Relaxed structures from a DFT study of the Al vacancy at the As core of the 30° Shockley partial in AlAs (F-43m)

They can include metastable forms and reference structures, such as a clean host or a free molecule. Learned potentials proposed many of the starting structures, and made any amorphous part.

The defect in the dipole's cell (Al287As288, net moment 1 μB), relaxed in r2SCAN:
575
Lattice="21.4726 -19.6914 0.9582 20.3661 19.6914 -0.876 0 0 16.0645" pbc="T T T"
As 12.516 9.413 -0.381
Al 14.851 10.231 -0.256
Al 28.773 10.253 -0.309
As 17.221 6.144 -0.211
As 24.193 6.133 -0.177
Al 19.548 6.952 -0.176
Al 26.505 6.952 -0.23
As 19.514 9.408 -0.186
As 26.47 9.411 -0.23
Al 21.835 10.22 -0.179
As 14.875 12.694 -0.228
Al 17.208 13.512 -0.15
Al 24.139 13.488 -0.163
Al 24.264 3.675 -0.123
As 21.827 12.675 -0.138
As 24.138 15.939 -0.075
As 17.272 15.972 -0.058
Al 19.605 16.807 -0.031
Al 12.945 -2.894 0.207
Al 26.908 -2.867 0.216
Al 10.704 -6.189 0.434
As 10.677 -3.741 0.416
As 31.691 -3.601 0.368
Al 31.669 -6.087 0.471
As 8.399 -6.994 0.607
Al 6.057 -2.911 0.781
Al 34.045 -2.817 0.828
As 6.115 -0.463 0.981
Al 3.898 0.434 0.965
As 41.283 -0.422 1.076
Al 38.982 0.413 1.136
As 34.214 -0.373 1.229
As 4.267 2.87 1.216
Al 6.663 3.589 1.283
As 6.681 6.075 1.369
Al 34.547 3.759 1.477
As 34.584 6.211 1.51
Al 9.012 6.904 1.541
As 32.24 3.025 1.635
Al 11.347 10.259 1.604
As 9.369 -0.51 1.664
As 11.446 2.826 1.678
As 13.711 6.141 1.705
Al 29.958 7.017 1.658
As 29.938 9.466 1.678
Al 13.761 3.684 1.788
Al 27.729 3.684 1.826
As 20.709 6.129 1.839
As 27.668 6.146 1.77
Al 23.028 6.945 1.831
Al 16.043 6.957 1.786
As 16.023 9.416 1.764
As 22.993 9.402 1.825
Al 18.351 10.23 1.82
Al 25.308 10.218 1.788
As 25.295 12.672 1.826
As 30.083 -0.43 1.916
As 18.457 2.861 1.883
As 25.425 2.856 1.889
Al 20.78 3.673 1.897
As 18.361 12.689 1.86
Al 20.683 13.509 1.881
As 16.231 -0.407 2.028
As 23.255 -0.427 2.026
Al 11.582 0.389 1.971
Al 18.562 0.407 2.013
Al 25.563 0.399 1.997
As 20.726 15.969 1.974
Al 23.043 16.804 1.958
As 18.765 -16.814 2.211
Al 21.083 -15.989 2.174
As 21.149 -13.528 2.249
Al 21.138 -6.152 2.24
As 14.091 -3.664 2.248
As 21.075 -3.694 2.164
Al 16.402 -2.863 2.17
Al 23.396 -2.882 2.171
Al 16.528 -12.682 2.307
Al 23.475 -12.718 2.257
As 23.495 -10.255 2.28
As 16.529 -10.225 2.325
Al 18.844 -9.419 2.28
Al 25.826 -9.449 2.323
As 18.818 -6.96 2.254
As 25.815 -6.986 2.29
Al 14.157 -6.132 2.32
As 28.098 -3.697 2.264
Al 30.42 -2.833 2.304
Al 32.214 0.671 2.303
Al 11.88 -9.403 2.447
Al 28.141 -6.157 2.361
Al 9.487 -2.855 2.383
As 30.502 -10.303 2.46
As 32.839 -6.952 2.51
As 11.848 -6.94 2.458
Al 7.235 -6.2 2.632
Al 35.182 -6.158 2.728
As 7.239 -3.761 2.71
As 35.238 -3.696 2.817
Al 37.592 -2.882 2.916
Al 7.465 0.385 2.898
As 2.838 -0.423 3
Al 0.55 0.418 3.049
As 37.821 -0.427 3.123
Al 35.52 0.38 3.219
As 7.807 2.81 3.339
As 35.667 2.865 3.445
Al 33.429 7.018 3.534
Al 10.172 3.585 3.614
As 10.184 6.07 3.591
As 12.514 9.417 3.637
Al 31.147 3.829 3.675
As 31.105 6.264 3.662
Al 12.51 6.942 3.689
Al 28.779 10.248 3.704
As 14.945 2.861 3.823
As 28.892 2.86 3.822
As 17.215 6.135 3.807
As 24.195 6.131 3.836
Al 19.542 6.949 3.841
Al 26.506 6.957 3.782
As 19.516 9.407 3.829
As 26.472 9.413 3.784
Al 14.848 10.237 3.761
Al 21.837 10.224 3.837
As 14.867 12.701 3.791
Al 24.156 13.506 3.85
As 21.95 2.853 3.911
Al 17.277 3.678 3.874
Al 24.26 3.673 3.889
As 21.84 12.685 3.877
Al 17.2 13.514 3.871
As 24.198 15.968 3.935
As 19.766 -0.42 4.015
As 26.69 -0.427 4.037
Al 15.038 0.41 4.026
Al 22.077 0.396 4.013
Al 28.995 0.381 3.96
As 17.252 15.974 3.97
Al 19.582 16.806 3.994
As 12.697 -0.417 4.089
As 22.233 -16.812 4.177
Al 17.604 -15.989 4.233
Al 24.569 -15.991 4.184
As 17.584 -3.687 4.176
As 24.574 -3.706 4.202
Al 19.897 -2.875 4.155
Al 26.897 -2.876 4.239
As 17.67 -13.522 4.301
As 24.638 -13.531 4.268
Al 19.987 -12.706 4.264
Al 26.98 -12.743 4.323
As 27.006 -10.27 4.34
As 20.001 -10.243 4.286
Al 15.367 -9.411 4.339
Al 22.325 -9.433 4.284
As 15.336 -6.953 4.313
As 22.306 -6.973 4.257
Al 24.633 -6.165 4.283
Al 17.65 -6.145 4.257
Al 12.917 -2.865 4.263
As 13.058 -10.224 4.423
Al 29.336 -9.439 4.443
As 29.348 -6.959 4.391
As 31.706 -3.59 4.379
Al 10.668 -6.108 4.471
Al 31.675 -6.081 4.484
As 10.601 -3.618 4.459
As 8.39 -6.993 4.62
Al 6.149 -2.905 4.756
Al 34.084 -2.846 4.831
As 6.374 -0.444 4.937
Al 32.285 0.671 4.893
Al 4.061 0.413 4.991
As 41.215 -0.421 5.116
Al 38.92 0.417 5.176
As 4.258 2.871 5.235
As 34.426 -0.437 5.264
Al 6.604 3.683 5.31
As 6.665 6.143 5.397
Al 34.57 3.768 5.477
As 34.59 6.221 5.526
Al 9.006 6.936 5.56
Al 11.347 10.27 5.62
As 11.397 2.792 5.698
As 32.283 3.005 5.655
As 13.698 6.124 5.721
Al 29.951 7.019 5.688
As 29.936 9.462 5.699
Al 13.738 3.661 5.797
Al 27.718 3.684 5.815
As 27.661 6.145 5.783
Al 16.034 6.949 5.799
Al 23.032 6.944 5.845
As 16.02 9.41 5.777
As 22.993 9.401 5.84
Al 18.35 10.226 5.834
Al 25.307 10.213 5.803
As 25.29 12.667 5.845
As 18.468 2.862 5.892
As 25.416 2.854 5.9
Al 20.786 3.675 5.909
As 20.714 6.131 5.853
As 18.364 12.686 5.872
Al 20.687 13.509 5.893
As 16.306 -0.416 6
As 23.225 -0.432 6.044
As 30.277 -0.364 5.959
Al 18.609 0.408 6.006
Al 25.525 0.396 6.023
As 20.738 15.969 5.979
Al 23.056 16.807 5.959
As 18.75 -16.811 6.229
Al 21.071 -15.985 6.193
As 14.123 -3.703 6.241
As 21.066 -3.695 6.18
Al 16.422 -2.871 6.176
Al 23.387 -2.886 6.188
Al 11.634 0.383 6.21
As 21.145 -13.524 6.266
Al 16.533 -12.676 6.322
Al 23.472 -12.707 6.276
As 16.526 -10.217 6.344
As 23.497 -10.246 6.296
Al 18.843 -9.417 6.298
Al 25.83 -9.442 6.34
As 18.812 -6.958 6.272
As 25.824 -6.976 6.306
Al 14.172 -6.16 6.328
Al 21.133 -6.153 6.257
As 28.123 -3.676 6.277
Al 30.45 -2.796 6.315
Al 11.888 -9.438 6.439
As 11.869 -6.99 6.42
Al 28.153 -6.142 6.376
As 30.5 -10.279 6.479
As 32.837 -6.943 6.528
Al 9.524 -3.003 6.614
Al 7.231 -6.218 6.652
As 7.224 -3.774 6.746
Al 35.179 -6.152 6.755
As 35.226 -3.691 6.86
Al 37.577 -2.872 6.947
As 2.859 -0.419 6.97
Al 0.567 0.419 7.032
Al 7.346 0.436 7.039
As 37.774 -0.413 7.189
As 9.531 -0.599 7.253
Al 35.471 0.443 7.309
As 7.777 2.857 7.335
As 35.667 2.905 7.474
Al 10.16 3.613 7.623
As 10.178 6.09 7.605
Al 33.425 7.019 7.554
Al 31.124 3.765 7.668
As 31.113 6.217 7.671
Al 12.51 6.949 7.701
As 12.515 9.423 7.652
Al 28.769 10.236 7.721
As 14.975 2.866 7.825
As 28.857 2.884 7.829
As 17.224 6.146 7.819
Al 26.503 6.945 7.801
As 19.517 9.411 7.845
As 26.466 9.401 7.801
Al 14.853 10.235 7.775
As 14.877 12.698 7.805
Al 29.027 0.432 7.91
As 21.954 2.852 7.928
Al 17.296 3.693 7.88
Al 24.265 3.672 7.907
As 24.191 6.129 7.854
Al 19.55 6.955 7.855
Al 21.838 10.224 7.853
As 21.834 12.682 7.894
Al 17.21 13.515 7.883
Al 24.148 13.498 7.866
As 19.76 -0.418 8.043
As 26.724 -0.418 8.023
Al 15.237 0.423 8.023
Al 22.071 0.395 8.04
As 17.274 15.975 7.977
As 24.167 15.955 7.95
Al 19.608 16.809 8.007
As 12.994 -0.461 8.097
As 22.228 -16.81 8.191
Al 24.56 -15.988 8.204
As 17.579 -3.685 8.201
As 24.582 -3.703 8.214
Al 19.895 -2.874 8.176
Al 26.906 -2.869 8.247
Al 17.613 -15.982 8.259
As 17.673 -13.516 8.319
As 24.634 -13.528 8.285
Al 19.991 -12.704 8.285
As 20.006 -10.241 8.303
Al 22.329 -9.432 8.304
As 15.327 -6.951 8.345
As 22.31 -6.971 8.273
Al 24.638 -6.164 8.3
Al 17.644 -6.145 8.279
Al 13.003 -2.923 8.275
Al 26.97 -12.724 8.36
As 27.001 -10.258 8.368
Al 15.358 -9.412 8.362
As 29.343 -6.958 8.413
As 31.691 -3.597 8.401
As 13.042 -10.212 8.454
Al 29.334 -9.435 8.467
Al 10.738 -6.303 8.484
Al 31.67 -6.082 8.504
As 10.771 -3.893 8.479
As 8.4 -7.016 8.632
Al 6.1 -2.907 8.77
Al 34.045 -2.815 8.861
As 6.162 -0.44 8.977
Al 3.921 0.432 9.037
As 41.293 -0.421 9.135
Al 38.989 0.414 9.181
As 34.212 -0.37 9.26
As 4.244 2.879 9.256
Al 6.604 3.671 9.34
As 6.663 6.131 9.426
Al 34.547 3.76 9.51
As 34.583 6.213 9.545
Al 9.006 6.924 9.588
Al 11.348 10.266 9.638
As 11.455 2.835 9.674
As 32.24 3.026 9.668
As 13.717 6.148 9.73
Al 29.957 7.015 9.692
As 29.938 9.463 9.714
As 9.605 -0.617 9.79
Al 13.78 3.694 9.793
As 27.667 6.145 9.803
Al 16.05 6.964 9.813
As 16.027 9.421 9.795
Al 25.311 10.219 9.818
As 30.079 -0.43 9.948
As 18.475 2.866 9.905
As 25.425 2.856 9.921
Al 20.792 3.68 9.924
Al 27.728 3.683 9.858
As 20.716 6.136 9.869
Al 23.034 6.949 9.862
As 22.997 9.406 9.856
Al 18.356 10.235 9.852
As 18.367 12.694 9.892
As 25.3 12.674 9.855
Al 20.691 13.513 9.913
Al 11.782 0.425 10.01
Al 25.562 0.398 10.027
As 20.743 15.973 10.004
Al 23.065 16.808 9.988
As 16.326 -0.412 10.076
As 23.254 -0.427 10.055
Al 18.629 0.413 10.053
As 18.765 -16.812 10.248
Al 21.084 -15.989 10.219
As 21.076 -3.693 10.194
Al 16.437 -2.869 10.217
Al 23.397 -2.882 10.202
As 21.149 -13.528 10.287
Al 16.528 -12.682 10.34
Al 23.476 -12.718 10.304
As 23.495 -10.256 10.319
Al 18.844 -9.419 10.312
As 18.818 -6.96 10.285
As 25.814 -6.987 10.329
Al 21.138 -6.152 10.272
As 14.129 -3.685 10.313
As 28.096 -3.696 10.297
Al 30.418 -2.832 10.336
Al 32.211 0.672 10.335
As 16.528 -10.224 10.358
Al 25.827 -9.452 10.372
Al 14.171 -6.152 10.369
Al 28.14 -6.155 10.397
Al 9.563 -3.016 10.409
As 30.501 -10.288 10.502
Al 11.889 -9.431 10.498
As 11.868 -6.977 10.528
As 32.839 -6.947 10.543
Al 7.24 -6.206 10.652
As 7.258 -3.762 10.719
Al 35.182 -6.155 10.76
As 35.238 -3.694 10.85
Al 37.592 -2.881 10.949
Al 7.529 0.36 10.88
As 2.897 -0.427 11.077
Al 0.59 0.413 11.103
As 37.816 -0.426 11.158
Al 35.515 0.38 11.252
As 7.836 2.787 11.324
As 35.666 2.865 11.479
Al 10.191 3.571 11.616
As 10.198 6.058 11.627
Al 33.43 7.014 11.575
Al 31.146 3.829 11.709
As 31.104 6.265 11.697
Al 12.52 6.941 11.716
As 12.516 9.415 11.669
Al 28.782 10.261 11.738
As 14.985 2.885 11.834
As 17.228 6.149 11.836
Al 26.509 6.963 11.815
As 26.476 9.421 11.816
Al 14.85 10.237 11.793
As 14.868 12.702 11.823
As 21.956 2.857 11.943
As 28.891 2.861 11.856
Al 17.314 3.697 11.896
Al 24.265 3.678 11.922
As 24.199 6.137 11.869
Al 19.554 6.959 11.872
As 19.523 9.416 11.861
Al 21.845 10.231 11.869
As 21.85 12.691 11.909
Al 17.202 13.514 11.902
Al 24.168 13.513 11.88
Al 28.992 0.381 11.993
As 17.256 15.973 11.999
As 24.222 15.974 11.96
Al 19.588 16.803 12.022
As 12.87 -0.401 12.113
As 19.794 -0.417 12.067
As 26.688 -0.426 12.071
Al 22.097 0.401 12.054
Al 15.19 0.455 12.064
As 22.242 -16.815 12.22
Al 24.581 -16.005 12.244
As 17.605 -3.691 12.222
As 24.573 -3.704 12.236
Al 19.915 -2.873 12.194
Al 17.604 -15.99 12.269
As 17.669 -13.523 12.334
As 24.641 -13.543 12.316
Al 19.986 -12.706 12.3
As 20.001 -10.243 12.32
Al 22.324 -9.432 12.32
As 22.305 -6.972 12.291
Al 24.633 -6.163 12.32
Al 17.66 -6.15 12.296
Al 12.938 -2.887 12.313
Al 26.896 -2.874 12.272
Al 26.984 -12.759 12.404
As 27.007 -10.282 12.395
Al 15.372 -9.418 12.379
As 15.348 -6.962 12.36
As 29.345 -6.96 12.428
As 31.704 -3.592 12.412
As 13.062 -10.23 12.477
Al 29.334 -9.439 12.487
Al 10.678 -6.105 12.523
Al 31.673 -6.082 12.518
As 10.612 -3.597 12.538
As 8.393 -6.974 12.654
Al 6.178 -2.886 12.773
Al 34.082 -2.848 12.863
Al 32.281 0.671 12.924
As 6.609 -0.469 13.044
As 41.214 -0.424 13.142
Al 4.217 0.371 13.059
Al 38.92 0.417 13.206
As 34.42 -0.439 13.295
As 4.311 2.837 13.273
Al 6.687 3.549 13.387
Al 34.569 3.764 13.511
As 6.697 6.045 13.452
As 34.592 6.215 13.564
Al 9.012 6.91 13.601
As 11.474 2.777 13.726
As 32.282 3.003 13.688
As 13.703 6.122 13.749
Al 29.952 7.027 13.721
As 29.936 9.473 13.733
Al 11.346 10.26 13.653
Al 13.811 3.663 13.827
Al 27.719 3.689 13.848
As 27.663 6.151 13.816
Al 16.042 6.95 13.83
As 16.021 9.41 13.809
Al 25.312 10.222 13.836
As 18.474 2.868 13.927
As 25.417 2.858 13.935
Al 20.794 3.68 13.943
As 20.718 6.136 13.886
Al 23.036 6.949 13.878
As 22.998 9.406 13.873
Al 18.352 10.227 13.867
As 18.365 12.686 13.904
As 25.297 12.677 13.879
Al 20.689 13.507 13.923
As 30.275 -0.365 13.991
As 11.445 0.261 14.027
As 20.741 15.967 14.007
Al 23.062 16.799 13.984
As 16.333 -0.414 14.063
As 23.231 -0.428 14.088
Al 18.635 0.415 14.057
Al 25.53 0.4 14.06
Al 21.075 -15.989 14.23
As 21.074 -3.694 14.22
Al 16.436 -2.874 14.215
Al 23.393 -2.882 14.225
As 18.752 -16.812 14.263
As 21.144 -13.527 14.3
Al 23.47 -12.711 14.314
As 23.496 -10.249 14.331
Al 18.845 -9.418 14.333
As 18.818 -6.96 14.31
As 25.823 -6.977 14.341
Al 21.137 -6.152 14.293
As 14.133 -3.699 14.29
As 28.122 -3.675 14.31
Al 30.45 -2.797 14.349
Al 16.533 -12.679 14.357
As 16.53 -10.222 14.381
Al 25.829 -9.444 14.382
Al 14.177 -6.159 14.368
Al 28.151 -6.142 14.411
As 30.502 -10.3 14.513
Al 11.885 -9.421 14.483
As 11.866 -6.964 14.478
As 32.836 -6.951 14.56
Al 9.428 -2.798 14.609
Al 7.238 -6.197 14.693
Al 35.177 -6.156 14.786
As 7.194 -3.748 14.799
As 35.224 -3.694 14.891
Al 37.576 -2.875 14.976
As 2.873 -0.43 14.967
Al 0.579 0.417 15.043
As 37.768 -0.416 15.213
Al 35.467 0.44 15.339
Al 7.825 0.057 15.38
As 7.907 2.623 15.393
As 35.666 2.9 15.506
As 10.199 6.049 15.624
Al 33.424 7.022 15.587
Al 10.194 3.562 15.693
Al 31.124 3.766 15.699
As 31.113 6.219 15.702
Al 12.518 6.938 15.737
Al 29.029 0.434 15.944
As 14.974 2.878 15.875
As 28.857 2.885 15.861
Al 17.301 3.692 15.919
As 12.85 -0.401 16.04
Al 15.159 0.439 16.02
As 21.952 2.855 15.965
As 19.756 -0.416 16.096
As 26.727 -0.416 16.058
Al 22.069 0.398 16.083
As 22.245 -16.815 16.219
Al 24.587 -16.005 16.229
As 17.581 -3.684 16.241
As 24.584 -3.699 16.249
Al 19.896 -2.873 16.212
Al 17.611 -15.984 16.29
As 24.643 -13.542 16.311
Al 19.989 -12.704 16.316
As 20.006 -10.242 16.336
Al 22.327 -9.431 16.335
As 22.311 -6.97 16.306
Al 24.638 -6.16 16.332
Al 17.647 -6.144 16.313
As 17.672 -13.519 16.352
Al 26.987 -12.758 16.385
As 27.006 -10.282 16.395
Al 15.36 -9.411 16.395
As 15.331 -6.952 16.38
As 29.343 -6.965 16.443
As 13.043 -10.209 16.487
Al 29.334 -9.445 16.496
